Computed values

| formula | functional | remark | work of separation W_sep [J m⁻²] |
|---|---|---|---|
| rhombohedral Sb(01-15)/cubic SrS(100) | r2SCAN+rVV10 | this method failed a lab check: work of separation | 0.316 |